Calculated properties

Formula  Space group  System  Functional  Remark  Result
Cd2Zn2S3Se  P2  P substituting for Se, 1 in 4  HSE  doubtful: a missing or small moment may come from starting with too little spin, or none  calculated widest gap near the Fermi level 2.019 eV; calculated gap between filled and empty levels 0.000 eV
Sr3Sn2O7  Cmcm  -  DD-RSH-CAM  -  calculated widest gap near the Fermi level 5.396 eV; calculated gap between filled and empty levels 5.396 eV
AuRb₃Br₂  I4/mmm  Cs_Rb center (next to 4 Au and 2 Br), 1 of 15 replaced  r2SCAN+D3(BJ)  -  calculated widest gap near the Fermi level 3.194 eV; calculated gap between filled and empty levels 3.194 eV
AlB2N3  Pm  -  r2SCANh  -  calculated widest gap near the Fermi level 4.571 eV; calculated gap between filled and empty levels 4.571 eV
NbOI₃  C2  Br_I center (site 3 of 3), x_Br = 8.33%  GW (G0W0 from r2SCAN)  doubtful: differences from other cells or methods may come from unequal k-meshes, smearings or other settings  calculated widest gap near the Fermi level 2.129 eV; calculated gap between filled and empty levels 2.129 eV
Ti₂HfMgO₇  C2  neutral V_Ti center, 33-atom supercell  DD-r2SCANH  -  calculated widest gap near the Fermi level 3.765 eV; calculated gap between filled and empty levels 3.765 eV; net spin moment of the cell 4 μB; largest spin moment on one atom 0.900 μB
V₂NiF₁₂  P1̄  neutral Ni_V center, 45-atom supercell  DD-r2SCANH  doubtful  calculated widest gap near the Fermi level 1.855 eV
GaAl2P3  P3m1  -  HSE06+D3(BJ)  -  calculated widest gap near the Fermi level 2.272 eV; calculated gap between filled and empty levels 2.272 eV
PtBaAs₂O₈  C2/m  Bi_As center, 1 of 6 replaced  SOGGA  -  calculated widest gap near the Fermi level 0.941 eV; calculated gap between filled and empty levels 0.941 eV
ThS₂  Fm3̄m  -  revPBE0  -  calculated widest gap near the Fermi level 4.103 eV; calculated gap between filled and empty levels 4.103 eV
SnGe₅  P1  -  CAM-B3LYP  doubtful  calculated widest gap near the Fermi level 2.127 eV; calculated gap between filled and empty levels 2.127 eV
Sn₂Hf₃S₂Se₈  P3̄m1  -  HISS  -  calculated widest gap near the Fermi level 1.094 eV; calculated gap between filled and empty levels 1.094 eV
Sb2SSeI2  Pm  -  rVV10  -  calculated widest gap near the Fermi level 0.798 eV; calculated gap between filled and empty levels 0.798 eV
Ga₂In₃ScN₆  P3m1  neutral V_N center (site 3 of 6), 36-atom supercell  GGA-PBEsol  doubtful: the moment doesn't fit the electron count, so bands are partly filled on this k-mesh  calculated widest gap near the Fermi level 0.841 eV; calculated gap between filled and empty levels 0.000 eV
Cd₈SSe₇  P3m1  -  HSE  -  calculated widest gap near the Fermi level 1.587 eV; calculated gap between filled and empty levels 1.587 eV
InGa7Sb8  Pmm2  -  r2SCAN+D3(BJ)  -  calculated widest gap near the Fermi level 0.316 eV; calculated gap between filled and empty levels 0.316 eV